First-principles data

ScW2B4 in Immm by r²SCAN → ΔH_f -0.7 eV atom⁻¹
PdTe2 in Pnnm by r²SCAN → ΔH_f -0.3 eV atom⁻¹; vs measured: PdTe2 (P-3m1): formation enthalpy = -75.75 kJ/mol (298.15 K, solution calorimetry)